Simulation summary

YLuTa2O8 (C2), -2.4% biaxial strain in the (001) plane by GGA-PBE -> harmonic mean of the directional hole effective masses 1.790 m0, energy difference ΔE with respect to the unstrained lattice 11.38 meV/atom, direction-averaged in-plane stress σ_ip (positive for tension) -6.114 GPa
W3MoSe8 (Imm2), -1.5% (010) biaxial strain by PBE+D3(BJ) -> harmonic mean of the directional hole effective masses 0.968 m0, energy difference ΔE with respect to the unstrained lattice 6.774 meV/atom, direction-averaged in-plane stress σ_ip (positive for tension) -3.653 GPa
Na2PtO6 (R-3), pressurized to 6 GPa by GGA-PBEsol (remark: doubtful) -> harmonic mean of the directional hole effective masses 2.273 m0
reidite (ZrSiO4) by r²SCAN -> harmonic mean of the directional hole effective masses 1.508 m0
Au2BiAsO8 (C2) by GLLB-SC (remark: doubtful) -> harmonic mean of the directional hole effective masses 4.928 m0
In4GaAlN6 (Cm) by GGA-PBEsol (remark: doubtful: the gap is so narrow that the bands may be inverted) -> harmonic mean of the directional hole effective masses 0.101 m0
Zn2SnSiO6 (R3) by LDA (remark: doubtful) -> harmonic mean of the directional hole effective masses 2.822 m0
BiSbTe3 (Cc) by GGA-PBE (remark: doubtful: the gap is so narrow that the bands may be inverted) -> harmonic mean of the directional hole effective masses 0.555 m0 [experimental value: BiSbTe3 (R-3m): hole mass 0.14 m_e (single crystal, cyclotron mass, field normal to sample surface, p-type metallic sample, Shubnikov-de Haas oscillations)]
CdZnSSe (P3m1), biaxially strained by +1.5% in the (0001) plane, cell otherwise fixed by TASK -> harmonic mean of the directional hole effective masses 0.489 m0
Hf2SnO6 (P-3m1), pressurized to 10 GPa by GGA-PBEsol -> harmonic mean of the directional hole effective masses 0.965 m0
YInGa2N4 (Cm) by r²SCAN -> harmonic mean of the directional hole effective masses 0.582 m0
MgZnSn2O6 (Cm) by r²SCAN (remark: doubtful) -> harmonic mean of the directional hole effective masses 3.402 m0